{"formula": "NaTi3N4", "sg": "R-3m", "xc": "r2SCAN", "total magnetic moment per atom [μ_B/atom]": 0.00}
{"formula": "Zr3Si", "sg": "I-4", "xc": "r2SCAN", "total magnetic moment per atom [μ_B/atom]": 0.00}
{"formula": "ZrNb3Mn8", "sg": "Cm", "xc": "r2SCAN", "total magnetic moment per atom [μ_B/atom]": 0.00}
{"formula": "Ca38Mn7Bi15N15", "sg": "C2/m", "xc": "r2SCAN+rVV10", "total magnetic moment per atom [μ_B/atom]": 0.00}
{"formula": "Ag2RhSiSe5", "sg": "P21", "xc": "r2SCAN+rVV10", "total magnetic moment per atom [μ_B/atom]": 0.00}
{"formula": "Nb3WC4", "sg": "Pmmn", "xc": "PBEsol", "total magnetic moment per atom [μ_B/atom]": 0.00}
{"formula": "CaV4O9", "sg": "P4/n", "xc": "r2SCAN+U", "remark": "the magnetic order is undecided", "total magnetic moment per atom [μ_B/atom]": 0.00}
{"formula": "ZnBeSe2", "sg": "Pna21", "xc": "r2SCAN", "total magnetic moment per atom [μ_B/atom]": 0.00}
{"formula": "GeV2S5", "sg": "C2", "xc": "r2SCAN+rVV10", "total magnetic moment per atom [μ_B/atom]": 0.00}
{"formula": "Mn5OsIrGa", "sg": "Pmm2", "xc": "r2SCAN", "total magnetic moment per atom [μ_B/atom]": 0.47}
{"formula": "BiSnGeO5", "sg": "I41", "xc": "r2SCAN+rVV10", "total magnetic moment per atom [μ_B/atom]": 0.00}
{"formula": "Mn2BeAs2", "sg": "P42/nmc", "xc": "r2SCAN", "total magnetic moment per atom [μ_B/atom]": 0.00}
{"formula": "ZnSnSb2 (zinc tin antimonide)", "sg": "P3m1", "xc": "r2SCAN+rVV10", "total magnetic moment per atom [μ_B/atom]": 0.00}
{"formula": "BiTiO3", "sg": "Cc", "xc": "r2SCAN+U+rVV10", "total magnetic moment per atom [μ_B/atom]": 0.00}
{"formula": "ScTeI", "sg": "Pmmn", "xc": "r2SCAN+rVV10", "total magnetic moment per atom [μ_B/atom]": 0.00}
{"formula": "Sr3HfO5", "sg": "C2", "xc": "r2SCAN", "total magnetic moment per atom [μ_B/atom]": 0.00}
{"formula": "Al2CrTe4", "sg": "P-3m1", "xc": "r2SCAN", "remark": "the magnetic order is undecided", "total magnetic moment per atom [μ_B/atom]": 0.57}
{"formula": "NiCO3 (nickel carbonate)", "sg": "P6322", "xc": "HSE06", "total magnetic moment per atom [μ_B/atom]": 0.40}
{"formula": "ThScIr2", "sg": "Fm-3m", "xc": "r2SCAN", "total magnetic moment per atom [μ_B/atom]": 0.00}
{"formula": "La3Rh2Pt", "sg": "R-3c", "xc": "r2SCAN", "total magnetic moment per atom [μ_B/atom]": 0.00}
{"formula": "Ag2ReCl6 (silver hexachlororhenate)", "sg": "P-31m", "xc": "r2SCAN", "total magnetic moment per atom [μ_B/atom]": 0.00}
{"formula": "Tl2MoSe4", "sg": "C2", "xc": "r2SCAN", "total magnetic moment per atom [μ_B/atom]": 0.00}
{"formula": "RbRaAs", "sg": "Pnma", "xc": "r2SCAN", "total magnetic moment per atom [μ_B/atom]": 0.00}
{"formula": "Mn4CuGa", "sg": "P4/mmm", "xc": "r2SCAN", "total magnetic moment per atom [μ_B/atom]": 0.00}
{"formula": "Cu4In2GaAlS8", "sg": "P-4", "xc": "r2SCAN", "total magnetic moment per atom [μ_B/atom]": 0.00}
{"formula": "BaZn2S3", "sg": "Pbcn", "xc": "r2SCAN", "total magnetic moment per atom [μ_B/atom]": 0.00}
{"formula": "Mg3MnScN4", "sg": "C2/m", "xc": "r2SCAN", "total magnetic moment per atom [μ_B/atom]": 0.40}
{"formula": "NbV2In", "sg": "Fm-3m", "xc": "r2SCAN", "total magnetic moment per atom [μ_B/atom]": 0.00}
{"formula": "Ru2VO5", "sg": "C2/c", "xc": "r2SCAN+U", "total magnetic moment per atom [μ_B/atom]": 0.12}
{"formula": "W5N6", "sg": "P63/mcm", "xc": "r2SCAN", "total magnetic moment per atom [μ_B/atom]": 0.00}
{"formula": "YAu2InSe5", "sg": "P63/mmc", "xc": "r2SCAN+rVV10", "total magnetic moment per atom [μ_B/atom]": 0.00}
{"formula": "Ba2LaAg2", "sg": "P4/mmm", "xc": "r2SCAN", "remark": "the magnetic order is undecided", "total magnetic moment per atom [μ_B/atom]": 0.06}